First-principles data

* 4H-SiC, N–O defect pair (N_i–O_i), 4H polytype, charge 0, spin 1/2, about Cs symmetry, nucleus: C with 1 N at 1.35 Å, 1 O at 1.36 Å and 2 Si at 1.89 Å, 1.35 Å from the atom with the most spin: DD-PBE0 on HSE06 geometries (remark: this charge is never the stable one) ¹³C isotropic hyperfine parameter a_iso -11.7 MHz, dipolar ¹³C hyperfine coupling constant T (A∥ = a_iso + 2T) 21.0 MHz, ∫(ρ↑ − ρ↓) dV over the atom's Voronoi cell 0.161 electrons